Calculated properties

Within DFT (r2SCAN), orthorhombic ordered Sr$_{0.25}$Ca$_{0.75}$Ag in Pmm2 is found to have a single-crystal elastic constant C44 of 21.5 GPa, a single-crystal elastic constant C55 of 15.3 GPa and a single-crystal elastic constant C66 of 20.9 GPa.
Within r²SCAN+rVV10, orthorhombic ScInS$_{3}$ in Cmc2$_{1}$ is found to have a Sc 3d electron count per atom (filled states) of 1.5, an In 5s electron count per atom (filled states) of 0.9, an occupied In 5s band centre relative to the VBM of -6.41 eV, an In 5p electron count per atom (filled states) of 1.5, a S 3p electron count per atom (filled states) of 4.7 and an occupied S 3p band centre relative to the VBM of -2.20 eV.
Within r²SCAN+rVV10, orthorhombic K$_{2}$As$_{2}$P in Fmmm is found to have a pressure derivative of the band gap of 10.8 meV/GPa, a calculated dE_g/d ln V of -0.19 eV, a calculated direct-gap volume deformation potential a$_{V}$ of -0.31 eV and a bulk modulus B of 17.9 GPa.
AcSbO4 in P21/c was studied in DFT (r2SCAN), where its average partial charge on actinium by Bader partitioning equals 2.38 e, its average partial charge on antimony by Bader partitioning equals 3.03 e and its average partial charge on oxygen by Bader partitioning equals -1.35 e.
Within DFT (r2SCAN), Mo4Al17 in C2/c is found to have a free-carrier plasma frequency of 2.27 eV, a √⟨v_F²⟩ of 3.46 ×10⁵ m/s, a ρ$_{0}$ × λ of 40.5 ×10⁻¹⁶ Ω m², a plasma frequency along the direction where it is lowest of 1.46 eV, a largest principal plasma frequency of 2.72 eV and a ρ × λ (best axis) of 29.6 ×10⁻¹⁶ Ω m².
trigonal Pr$_{2}$H$_{2}$SeS in P$\bar{3}$m1 was studied in r²SCAN shifted to the HSE06 gap, where its index of refraction at 589 nm for light polarized perpendicular to the c-axis equals 2.88 and its index of refraction along c at a wavelength of 589 nm equals 2.74.
rhombohedral MgAu$_{4}$Zn$_{2}$Al in R$\bar{3}$m was studied in DFT (r2SCAN), where its Au-5d N(E$_{F}$) per eV per Au atom equals 0.054, its Zn-3d N(E$_{F}$) per eV per Zn atom equals 0.006 and its Al-3p N(E$_{F}$) per eV per Al atom equals 0.26.
monoclinic Sr$_{2}$PtCu in P2$_{1}$/m was studied in DFT (r2SCAN), where its density of states at the Fermi energy equals 0.36 per eV per atom.
hexagonal CaMg$_{2}$Cu$_{9}$ in P6$_{3}$/mmc was studied in DFT (r2SCAN), where its calculated band gap equals 0.0 eV.
C7H6N4O4 in P-1 was studied in hybrid DFT (HSE06), where its calculated smallest valence-to-conduction band separation at the same k-point equals 2.10 eV and its calculated SOC-corrected band gap equals 2.04 eV.
monoclinic Y$_{6}$C$_{2}$O$_{2}$N in C2/m was studied in DFT (r2SCAN), where its carbon electric field gradient (V$_{zz}$) equals 0.53 ×10²¹ V/m², its EFG asymmetry (C) equals 0.26, its oxygen electric field gradient (V$_{zz}$) equals -0.91 ×10²¹ V/m², its EFG asymmetry (O) equals 0.36, its modulus of the oxygen nuclear quadrupole coupling e²Qq/h equals 0.564 MHz and its frequency of the uppermost O NQR line equals 0.165 MHz.
hexagonal LaCo$_{2}$Si in P6$_{3}$/mmc was studied in DFT (r2SCAN), where its free-carrier plasma frequency equals 4.08 eV, its √⟨v_F²⟩ equals 3.88 ×10⁵ m/s, its ρ$_{0}$ × λ equals 13.6 ×10⁻¹⁶ Ω m², its plasma frequency along the direction where it is lowest equals 3.64 eV, its largest principal plasma frequency equals 4.29 eV and its ρ × λ (best axis) equals 12.7 ×10⁻¹⁶ Ω m².
Within r²SCAN+rVV10, monoclinic TlSe$_{2}$Cl$_{6}$ in C2/c is found to have a density of states at the Fermi energy of 0.24 per eV per atom.
Within DFT (r2SCAN), monoclinic Y$_{3}$RuGe$_{3}$ in C2/m is found to have an Y-4d N(E$_{F}$) per eV per Y atom of 0.56, a Ru-4d N(E$_{F}$) per eV per Ru atom of 0.51, a Ge-4s N(E$_{F}$) per eV per Ge atom of 0.014 and a Ge-4p N(E$_{F}$) per eV per Ge atom of 0.18.
Within DFT (r2SCAN), cubic Cs$_{2}$CdFe(CN)$_{6}$ in Fm$\bar{3}$m is found to have a calculated direct-gap volume deformation potential a$_{V}$ of -6.35 eV and a bulk modulus B of 54.2 GPa.
tetragonal BaPt$_{2}$ZnGa in I$\bar{4}$m2 was studied in DFT (r2SCAN), where its free-carrier plasma frequency equals 5.01 eV, its √⟨v_F²⟩ equals 6.76 ×10⁵ m/s, its ρ$_{0}$ × λ equals 13.9 ×10⁻¹⁶ Ω m², its plasma frequency along the direction where it is lowest equals 4.43 eV, its largest principal plasma frequency equals 5.27 eV and its ρ × λ (best axis) equals 12.5 ×10⁻¹⁶ Ω m².
Au2RuF8 in P-1 was studied in r²SCAN+rVV10, where its logarithmic volume derivative of the magnetic moment equals 0.96 and its bulk modulus B equals 27.1 GPa.
Within DFT (r2SCAN), Au5Si in Cm is found to have an unscreened Drude plasma energy of 5.33 eV, an unscreened plasma energy (minimum over polarisation directions) of 5.02 eV, a plasmonic quality factor −ε$_{1}$/ε$_{2}$ at 633 nm of 0.52, an α$_{s}$ (opaque sample) of 31 %, a visible light transmittance of a 10 nm film of 24 % and a width of the hyperbolic region of 0.00 eV.
Within r²SCAN+rVV10, rhombohedral PaOI in R$\bar{3}$m is found to have a Pa 6d electron count per atom (filled states) of 1.9, an occupied Pa 6d band centre relative to the VBM of -4.59 eV, a Pa 5f electron count per atom (filled states) of 1.8, an occupied Pa 5f band centre relative to the VBM of -1.33 eV, an O 2p electron count per atom (filled states) of 4.5 and an occupied O 2p band centre relative to the VBM of -6.38 eV.
tetragonal K$_{2}$MnBr$_{4}$Cl$_{2}$ in I4/mmm was studied in r²SCAN+U+rVV10, where its average partial charge on potassium by Bader partitioning equals 0.88 e, its average partial charge on manganese by Bader partitioning equals 1.51 e, its average partial charge on bromine by Bader partitioning equals -0.52 e and its average partial charge on chlorine by Bader partitioning equals -0.60 e.
tetragonal Ba$_{2}$SnAs$_{2}$ in P4/mbm was studied in hybrid DFT (HSE06), where its calculated band gap equals 0.0 eV.
trigonal La$_{7}$YCo$_{3}$ in P3m1 was studied in DFT (r2SCAN), where its net magnetic moment μ equals 0.0 μB per atom.
Within r²SCAN+rVV10 shifted to the HSE06 gap, LiHgBr3 in Cmc21 is found to have a direct absorption onset at α = 1 μm⁻¹ of 2.98 eV, a calculated optical absorption onset relative to E$_{g}$ of 0.09 eV, a direct absorption onset at α = 10 μm⁻¹ of 3.74 eV, a direct absorption coefficient at 589 nm of 0.00 per μm and an ideal PCE at 0.5 μm absorber thickness (direct transitions only) of 5.0 %.
tetragonal Ca$_{2}$MgPd$_{4}$Si$_{3}$ in P$\bar{4}$m2 was studied in DFT (r2SCAN), where its free-carrier plasma frequency equals 4.74 eV, its √⟨v_F²⟩ equals 5.59 ×10⁵ m/s, its ρ$_{0}$ × λ equals 12.8 ×10⁻¹⁶ Ω m², its plasma frequency along the direction where it is lowest equals 3.99 eV, its largest principal plasma frequency equals 5.08 eV and its ρ × λ (best axis) equals 10.8 ×10⁻¹⁶ Ω m².